Relaxed structures from a DFT study of interstitial H near the interface of Si3N4 on GaN(1-100)

They can include metastable forms and reference structures, such as a clean host or a free molecule. Learned potentials proposed many of the starting structures, and made any amorphous part.

A periodic cell (Ga160H37N300Si100, charge +1), relaxed in HSE06:
597
Lattice="12.7344 10.3688 0 -12.7344 10.3688 0 -0.7444 -0.0573 24.4299" pbc="T T T"
Ga -1.793 2.447 0.531
N 4.547 4.464 0.534
Ga -8.057 12.773 0.459
Ga -1.793 12.8 0.526
Ga 4.683 12.802 0.459
Ga -4.949 12.935 0.461
Ga 7.786 12.973 0.452
N 4.559 14.843 0.529
N -11.308 9.609 0.617
N 1.429 9.607 0.617
Ga 1.463 2.524 0.664
N -1.906 4.461 0.748
N -5.042 4.613 0.699
N 1.29 4.574 0.704
N -1.889 9.695 0.691
N 10.844 9.688 0.69
Ga 1.466 12.898 0.659
N -1.911 14.828 0.745
N 1.292 14.949 0.696
N -5.043 14.982 0.703
Ga -1.902 7.729 0.93
Ga 1.265 7.688 0.909
Ga -8.181 7.752 0.932
Ga 4.531 7.758 0.937
N -8.001 9.693 0.856
N 4.739 9.694 0.853
Ga -1.897 18.097 0.928
Ga 1.28 18.057 0.91
Ga -5.022 7.714 0.964
Ga 7.718 7.742 1.019
N -4.966 9.655 0.98
N 7.77 9.662 0.976
Ga -0.194 10.336 1.522
Ga 12.546 10.337 1.525
N -3.396 12.319 1.543
N 9.338 12.324 1.54
N -0.194 1.92 1.556
Ga 2.939 5.127 1.592
Ga -9.705 10.337 1.641
Ga 3.027 10.347 1.64
N -9.643 12.297 1.603
N -0.191 12.291 1.553
N 3.094 12.303 1.599
N -6.482 12.36 1.581
N 6.254 12.365 1.578
Ga 2.954 15.506 1.58
Ga -3.456 5.142 1.74
Ga -0.297 5.146 1.698
Ga 6.092 5.122 1.695
N 2.909 7.082 1.74
Ga -3.379 10.376 1.738
Ga 9.36 10.393 1.738
Ga -3.449 15.5 1.749
Ga -0.288 15.51 1.695
Ga 6.105 15.502 1.688
N -6.632 7.067 1.839
N 6.099 7.066 1.827
Ga -6.514 10.418 1.798
Ga 6.218 10.435 1.798
N -0.327 17.47 1.839
N 2.912 17.457 1.752
N -3.453 7.08 1.878
N -0.323 7.104 1.85
N -3.458 17.445 1.871
Ga -0.215 2.542 3.439
N 2.968 4.513 3.446
N -0.207 9.721 3.421
Ga -0.212 12.909 3.437
Ga 3.022 12.931 3.449
Ga 9.338 12.93 3.448
N 2.97 14.884 3.441
N -0.21 20.087 3.42
Ga 3.02 2.556 3.452
N -3.429 4.499 3.546
N -0.245 4.493 3.514
N -9.759 9.7 3.474
N 2.978 9.699 3.469
N 9.355 9.715 3.547
Ga -6.555 12.936 3.462
Ga -3.395 12.921 3.451
Ga 6.181 12.945 3.459
N -6.609 14.879 3.509
N -3.43 14.865 3.548
N -0.245 14.862 3.51
N 6.128 14.882 3.51
Ga 2.933 7.736 3.568
Ga -6.606 7.751 3.624
Ga -0.259 7.761 3.623
Ga 6.123 7.752 3.625
N -6.568 9.716 3.589
N -3.379 9.717 3.554
N 6.167 9.713 3.582
Ga -0.258 18.128 3.617
Ga 2.937 18.104 3.571
Ga -3.424 7.752 3.65
Ga 9.312 7.754 3.654
N -1.8 1.926 4.391
N 1.397 1.931 4.369
Ga 1.366 5.139 4.411
Ga 4.531 5.152 4.437
Ga -11.359 10.346 4.384
Ga -8.183 10.348 4.445
Ga -1.772 10.346 4.426
Ga 1.376 10.348 4.383
Ga 10.962 10.348 4.425
Ga 4.552 10.351 4.443
N -8.144 12.3 4.411
N -4.974 12.303 4.412
N -1.798 12.296 4.391
N 1.4 12.301 4.367
N 4.592 12.301 4.408
N 7.761 12.302 4.409
Ga 1.371 15.508 4.406
Ga 4.535 15.525 4.433
Ga -1.826 5.143 4.465
Ga -5.018 5.156 4.465
N -8.213 7.109 4.494
N -5.023 7.106 4.529
N -1.833 7.099 4.534
N 1.353 7.099 4.478
N 4.52 7.107 4.488
N 7.71 7.104 4.522
Ga -4.972 10.352 4.475
Ga 7.763 10.356 4.473
Ga -5.019 15.521 4.467
Ga -1.823 15.508 4.466
N -1.834 17.466 4.527
N 1.349 17.467 4.477
Ga 1.385 2.558 6.239
N -11.36 9.701 6.227
N 1.376 9.701 6.226
Ga 1.387 12.927 6.237
Ga -1.8 2.553 6.261
N -5.011 4.514 6.292
N -1.823 4.503 6.296
N 1.38 4.511 6.256
N 4.551 4.521 6.272
Ga -5.013 7.748 6.346
Ga -1.828 7.738 6.347
Ga 1.363 7.741 6.304
Ga 7.72 7.748 6.344
Ga -8.195 7.752 6.321
Ga 4.539 7.752 6.319
N -8.191 9.709 6.27
N -4.982 9.704 6.286
N -1.782 9.698 6.263
N 4.545 9.708 6.266
N 7.752 9.703 6.282
N 10.951 9.697 6.26
Ga -8.163 12.937 6.266
Ga -4.985 12.933 6.274
Ga -1.799 12.921 6.261
Ga 4.573 12.939 6.263
Ga 7.75 12.936 6.272
N -5.012 14.882 6.292
N -1.823 14.871 6.295
N 1.38 14.88 6.253
N 4.552 14.89 6.271
Ga -1.828 18.106 6.344
Ga 1.362 18.109 6.303
N -0.198 1.917 7.186
Ga -3.422 5.14 7.228
Ga -0.216 5.134 7.199
Ga 2.963 5.153 7.207
Ga 6.137 5.158 7.226
N -6.609 7.114 7.245
N -3.427 7.094 7.247
N -0.224 7.09 7.219
N 2.95 7.107 7.22
N 6.125 7.113 7.241
Ga -12.929 10.331 7.189
Ga -9.785 10.346 7.179
Ga -3.38 10.336 7.176
Ga -0.193 10.331 7.19
Ga 2.95 10.346 7.178
Ga 9.354 10.336 7.174
Ga -6.586 10.353 7.168
Ga 6.148 10.354 7.166
N -9.762 12.302 7.185
N -6.578 12.309 7.209
N -3.388 12.291 7.194
N -0.196 12.286 7.186
N 2.974 12.302 7.183
N 6.157 12.309 7.207
N 9.345 12.29 7.193
Ga -3.422 15.508 7.228
Ga -0.214 15.502 7.197
Ga 2.965 15.522 7.206
Ga 6.137 15.528 7.224
N -3.428 17.462 7.243
N -0.226 17.458 7.217
N 2.948 17.476 7.221
N -0.21 4.484 9.033
Ga -0.242 7.722 9.045
Ga -9.783 7.753 9.047
Ga 2.952 7.753 9.047
N -9.775 9.71 9.009
N -6.583 9.723 8.976
N -3.389 9.679 8.984
N -0.181 9.68 9.024
N 2.96 9.71 9.008
N 6.151 9.723 8.974
N 9.345 9.678 8.982
Ga -9.754 12.95 9.035
Ga 2.982 12.95 9.034
N -0.209 14.853 9.032
Ga -0.242 18.091 9.044
N -0.182 20.048 9.023
Ga -0.192 2.533 9.051
Ga -3.388 2.55 9.051
N -3.44 4.498 9.065
N 2.983 4.53 9.052
Ga -3.448 7.723 9.08
Ga -6.603 7.767 9.078
Ga 6.131 7.767 9.076
Ga -3.388 12.919 9.051
Ga -0.19 12.901 9.05
Ga -6.572 12.959 9.068
Ga 6.163 12.959 9.067
N -6.59 14.902 9.061
N -3.44 14.867 9.064
N 2.983 14.899 9.05
N 6.145 14.902 9.061
Ga -3.448 18.092 9.078
N -1.842 7.046 9.94
N 1.352 7.091 9.947
Ga -4.978 10.348 9.873
Ga -1.798 10.287 9.91
Ga 7.756 10.349 9.871
Ga 10.936 10.287 9.909
Ga -8.169 10.399 9.871
Ga 4.567 10.399 9.87
Ga -1.822 15.461 9.95
N -1.843 17.415 9.938
N 1.351 17.46 9.946
N -1.786 1.874 9.969
N 1.418 1.906 9.992
Ga -1.823 5.092 9.951
Ga 1.377 5.13 9.964
Ga -5.025 5.153 10.044
Ga 4.575 5.173 10.015
N -8.202 7.126 9.983
N -5.04 7.104 10.038
N 4.533 7.126 9.982
N 7.694 7.104 10.036
Ga -11.337 10.32 9.992
Ga 1.398 10.32 9.992
N -1.785 12.243 9.969
N -4.973 12.312 9.995
N 1.419 12.275 9.992
N 7.761 12.312 9.995
N -8.181 12.359 10.008
N 4.554 12.358 10.007
Ga -5.025 15.521 10.044
Ga 1.378 15.499 9.963
Ga 4.576 15.542 10.015
N -4.975 9.683 11.638
N 7.76 9.682 11.637
N -8.12 9.778 11.642
N 4.615 9.777 11.642
N -1.785 9.584 11.689
N 10.948 9.585 11.688
Ga -1.76 2.456 11.828
Ga 1.459 2.522 11.838
N -1.832 4.398 11.754
N 1.406 4.467 11.786
Ga -1.9 7.642 11.764
Ga 1.297 7.733 11.754
Ga -8.248 7.822 11.784
Ga 4.486 7.821 11.784
Ga -1.759 12.825 11.827
Ga 1.46 12.891 11.837
N -1.832 14.767 11.753
N 1.407 14.835 11.785
Ga -1.9 18.011 11.762
Ga 1.297 18.102 11.753
N -5.076 4.546 11.907
N 4.609 4.616 11.882
Ga -5.081 7.76 11.896
Ga 7.653 7.761 11.894
N -11.301 9.691 11.854
N 1.435 9.69 11.854
Ga -8.168 13.037 11.873
Ga -4.936 12.962 11.859
Ga 4.566 13.038 11.873
Ga 7.798 12.962 11.859
N -5.075 14.915 11.906
N 4.61 14.985 11.881
Ga -6.508 10.413 12.543
Ga 6.227 10.413 12.542
N -0.299 6.96 12.636
Ga -3.374 10.144 12.619
Ga 9.36 10.145 12.618
N -6.56 12.334 12.646
N 6.174 12.334 12.646
N -0.3 17.329 12.634
Ga -0.235 4.96 12.71
N 2.856 7.099 12.705
Ga -12.962 10.245 12.748
Ga -0.227 10.245 12.747
Ga -0.234 15.329 12.708
N 2.855 17.468 12.704
N -0.096 1.851 12.754
Ga -3.402 4.957 12.788
Ga 2.944 5.165 12.762
N -3.464 6.94 12.766
Ga -9.596 10.332 12.766
Ga 3.139 10.332 12.765
N -3.351 12.104 12.787
N 9.382 12.104 12.789
N -0.095 12.22 12.753
Ga -3.401 15.326 12.787
Ga 2.945 15.533 12.762
N -3.464 17.309 12.764
N -6.733 7.369 12.934
N 6.003 7.369 12.933
Ga -6.614 5.299 13.042
Ga 6.12 5.298 13.038
N -9.701 12.297 12.982
N 3.035 12.296 12.981
H -6.568 12.509 13.65
H 6.166 12.509 13.65
N -8.888 9.163 14.136
N 3.847 9.162 14.137
H -0.763 9.874 14.14
H -0.767 20.242 14.139
Si -10.06 7.979 14.227
Si 2.674 7.98 14.228
N -3.768 9.197 14.204
N 8.967 9.197 14.203
Si -0.296 7.42 14.302
Si 5.459 8.552 14.349
Si -0.295 17.789 14.3
N -3.433 3.882 14.372
N -0.309 4.047 14.354
N 3.172 4.348 14.415
Si -3.456 7.54 14.442
Si -7.276 8.552 14.351
N -6.36 9.967 14.369
N 6.375 9.967 14.368
N -3.433 14.25 14.37
N -0.307 14.415 14.352
N 3.172 14.717 14.414
Si -3.455 17.91 14.439
Si -3.151 2.193 14.508
Si -0.105 2.386 14.459
Si -3.15 12.561 14.506
Si -0.104 12.754 14.458
N 1.062 8.447 14.616
Si 2.911 13.035 14.65
N 1.061 18.817 14.613
Si -9.825 13.035 14.65
N -1.852 7.506 14.962
N -6.717 15.368 14.99
N 6.018 15.369 14.992
N -1.852 17.875 14.96
N -1.566 1.778 15.121
N -1.566 12.146 15.12
Si -4.854 10.039 15.182
Si 7.881 10.04 15.181
N 1.4 2.151 15.399
N 0.288 6.291 15.431
N 1.401 12.519 15.398
N 0.287 16.661 15.429
H -1.56 0.854 15.535
Si 4.475 4.426 15.526
N -4.313 6.32 15.49
H -1.561 11.224 15.535
Si 4.476 14.796 15.527
N -4.312 16.688 15.487
N -4.148 11.597 15.623
N 8.587 11.597 15.626
N 2.879 7.154 15.695
N 2.879 17.522 15.693
N -7.157 7.579 15.754
N 5.58 7.578 15.752
N -8.468 13.029 15.812
N 4.267 13.028 15.812
Si -0.362 15.196 15.85
Si -3.556 4.684 15.854
Si -0.364 4.827 15.852
H -1.796 7.272 15.945
Si -3.555 15.05 15.853
H -1.795 17.639 15.943
Si -5.975 6.307 16.03
Si 6.761 6.306 16.022
Si 1.276 7.451 16.096
Si 1.277 17.821 16.095
N -1.96 4.856 16.516
N -5.037 9.045 16.543
N 7.698 9.044 16.541
H -5.407 13.889 16.461
H 7.326 13.891 16.466
N -1.959 15.223 16.514
Si -8.536 7.122 16.692
Si 4.201 7.121 16.69
H -6.009 8.784 16.672
H 6.724 8.787 16.67
N -4.479 3.558 16.883
N -10.512 10.487 16.909
N 2.222 10.484 16.909
N -4.48 13.926 16.881
N 4.268 5.379 16.988
N 4.265 15.748 16.987
Si 1.612 1.764 17.141
H 1.573 4.871 17.122
Si 1.614 12.131 17.139
H 1.569 15.249 17.128
N 0.636 4.503 17.239
N 0.633 14.876 17.24
Si -4.084 12.248 17.287
Si 8.653 12.252 17.29
Si -8.322 12.617 17.474
Si 4.415 12.618 17.475
N 0.796 8.026 17.575
H -2.829 9.782 17.595
H 9.908 9.779 17.595
N 0.794 18.399 17.571
N -6.126 6.264 17.894
N 6.612 6.261 17.892
Si -4.207 9.469 17.948
Si 8.528 9.471 17.944
Si -11.7 9.728 17.864
Si 1.035 9.725 17.865
N -0.692 9.948 17.952
N -7.96 10.981 18.04
N 4.776 10.977 18.038
N -0.694 20.319 17.951
Si -1.873 5.342 18.126
N -8.892 8.107 18.08
N 3.852 8.106 18.082
Si -9.309 9.85 18.106
Si 3.425 9.851 18.101
N -9.896 12.901 18.144
N 2.84 12.896 18.144
Si -1.866 15.707 18.122
Si 5.375 5.094 18.247
N -7.117 13.665 18.238
N 5.616 13.666 18.237
Si 5.371 15.467 18.249
N 0.234 2.001 18.277
N -2.639 2.113 18.283
N -1.827 7.035 18.313
N -5.001 11.04 18.298
N 7.735 11.037 18.301
N 0.234 12.369 18.272
N -2.638 12.479 18.278
N -1.825 17.402 18.31
Si -0.653 8.213 18.472
Si -0.653 18.585 18.47
Si -1.237 1.051 18.711
Si 0.364 3.702 18.727
Si -1.235 11.42 18.708
Si 0.367 14.069 18.726
H 2.343 6.188 18.859
H 2.337 16.563 18.858
N -3.402 5.134 18.977
N -4.277 8.078 18.962
N 8.457 8.078 18.96
Si -6.527 10.649 19.021
Si 6.208 10.654 19.023
N -3.4 15.5 18.971
N -1.164 4.218 19.244
N 2.092 9.845 19.246
N -10.648 9.851 19.246
N -1.165 14.583 19.244
Si -5.88 7.513 19.27
Si 6.854 7.509 19.252
Si -2.778 3.52 19.409
Si -3.201 6.842 19.39
Si 3.426 7.002 19.404
N -6.695 9.012 19.4
N 6.049 9.012 19.41
Si -2.778 13.884 19.399
Si -3.198 17.207 19.377
Si 3.421 17.373 19.408
N 4.779 5.864 19.711
N 4.767 16.229 19.708
Si 2.749 2.894 19.861
N 1.563 4.181 19.923
H -5.23 4.362 19.892
Si -6.948 13.139 19.9
Si 5.79 13.151 19.901
Si 2.751 13.265 19.862
N 1.563 14.549 19.92
H -5.242 14.728 19.896
N -0.145 8.367 20.083
H -7.392 8.938 20.134
H 5.287 8.927 20.075
N -0.15 18.737 20.081
N -1.675 10.838 20.368
N 11.046 10.829 20.37
Si -11.253 8.925 20.521
Si 1.484 8.919 20.519
N -6.713 11.551 20.509
N 6.016 11.556 20.507
N -8.426 13.642 20.501
N 4.308 13.642 20.504
N -5.796 14.223 20.592
N 6.953 14.22 20.585
N -9.917 7.831 20.811
N 2.83 7.827 20.812
N -3.29 2.832 20.933
H -0.669 3.352 20.948
N -3.296 13.195 20.924
H -0.674 13.72 20.949
N -2.762 6.891 21.01
N -5.855 7.234 21
N 6.884 7.243 21
N -10.632 12.192 21.003
N 2.089 12.194 20.995
N -2.776 17.249 21.004
Si 4.788 4.799 21.104
Si 4.778 15.176 21.111
H -2.054 6.185 21.219
Si -0.857 9.511 21.169
H -2.071 16.539 21.216
Si -0.861 19.877 21.166
H -5.761 6.274 21.29
H 7.069 6.3 21.305
H 2.71 11.476 21.333
H -9.99 11.502 21.362
Si 1.749 4.98 21.472
Si 1.748 15.354 21.468
Si -2.118 1.713 21.556
N -0.645 2.545 21.561
Si -2.122 12.08 21.559
N -0.659 12.927 21.581
N -12.044 9.775 21.814
N 0.703 9.769 21.813
Si -4.715 3.245 21.874
N 3.356 5.214 21.877
Si -4.719 13.588 21.861
N 3.349 15.591 21.88
Si 0.948 2.325 22.154
Si 0.943 12.697 22.155
Si -6.852 11.38 22.296
Si 5.877 11.412 22.29
N 1.194 6.39 22.395
Si -2.956 7.831 22.386
Si -5.798 8.27 22.44
Si 6.955 8.361 22.351
N 1.163 16.762 22.367
Si -2.961 18.192 22.375
H -1.164 3.922 22.466
Si 2.648 7.447 22.499
N -1.76 9.065 22.529
H -1.179 14.318 22.458
Si 2.624 17.816 22.5
N -1.763 19.411 22.531
N -4.222 9.036 22.646
N 8.513 9.034 22.645
N 1.214 3.921 22.669
N -6.992 9.595 22.672
N 5.741 9.609 22.655
N 1.206 14.293 22.665
N -7.163 15.218 22.697
N 5.578 15.223 22.684
N -4.291 14.976 22.838
N -4.287 4.608 22.857
N -1.277 4.861 22.865
N -5.625 12.482 22.908
N 7.113 12.485 22.906
N -1.289 15.258 22.865
N -10.046 9.183 23.105
N 2.695 9.167 23.118
N -2.612 11.693 23.195
N 10.138 11.686 23.195
N -8.305 11.625 23.306
N 4.428 11.633 23.306
Si 0.332 5.199 23.443
Si 4.047 5.257 23.437
Si -2.906 10.021 23.385
Si 9.852 10.023 23.393
Si -11.517 10.079 23.385
Si 1.215 10.075 23.387
Si 0.332 15.575 23.433
Si 4.074 15.667 23.432
Si -5.741 5.339 23.522
Si -8.55 9.922 23.532
Si 4.179 9.938 23.534
Si -5.737 15.622 23.523
N 1.018 1.389 23.563
Si -2.782 5.165 23.578
N -5.843 7.035 23.646
H 5.688 7.044 23.583
N 6.731 7.062 23.629
N 1.019 11.754 23.56
Si -2.79 15.531 23.585
N -2.849 6.826 23.733
N -8.988 6.93 23.681
N 3.829 6.93 23.663
N -2.968 17.191 23.736
H -0.014 6.808 24.088
H -0.006 17.189 24.083
H -5.771 9.849 24.424
H 6.965 9.856 24.421
